Simulation summary

compound & symmetry & system & method & refractive index at 589 nm, if that lies below the direct gap, on HSE06's bands & birefringence at 589 nm, if that lies below the direct gap, on HSE06's bands \\
\hline
monoclinic Cs$_{3}$K$_{3}$Ba$_{4}$Ta$_{2}$O$_{12}$ & No. 12 & wavelength: 589 & HSE06 with independent particles, at 589 nm & 1.90 & 0.038 \\